CaCdSSe (Pmm2, #25) was studied in PBE, where its minimum optical phonon frequency ω_min at the Γ point (imaginary modes negative) equals 50.75 cm⁻¹, its mean high-frequency relative permittivity equals 4.980 and its zero-frequency electronic refractive index (directional average) equals 2.232. Y6ScGaN8 (C2/m, #12) (-1.5% uniaxial strain along [010]) was studied in PBEsol, where its first-shell N bond distance (max.) equals 2.465 Å and its mean lateral strain ε_lat equals 0.405 %. PbTiCSn (Pmm2, #25) was studied in PBEsol (remark: doubtful), where its mean Fermi velocity ⟨v_F⟩ equals 3.895 10⁵ m/s. LaScTa2O8 (Cm, #8) (-1.5% biaxial strain in the (001) plane) was studied in PBEsol, where its average volume per atom equals 13.0 Å³/atom.